Within vdW-DF3-opt1, a mercury-on-aluminum substitution (next to 4 As) in Ga2Al4N3As3 (space group P3m1, trigonal) (1 out of 12) (remark: doubtful: it includes the strain energy of another functional's geometry) is found to have a substitution energy of 1.6 eV.

Within PET-OMat-S (machine-learned potential), Nb substituting for Co in C15 TiCo2 (space group Fd-3m) (1 in 16) is found to have a substitution energy of 0.9 eV.

the Nb5Ru(110) surface (space group P4/mmm, tetragonal) (9.1 Å slab) was studied in hybrid DFT (HSE06), where its electronic density of states near the Fermi level (within about 0.2 eV) equals 0.876 states/eV per atom.

Y substituting for Sc in Sc2ZnAl (space group P4/mmm) (12.5% Y) was studied in DFT (r2SCAN), where its a equals 3.357 Å, its unit-cell edge length c equals 6.884 Å, its average bond length at the dopant site (14 nearest neighbors) equals 3.182 Å and its atomic volume change ΔΩ/Ω0 equals 2.547 %.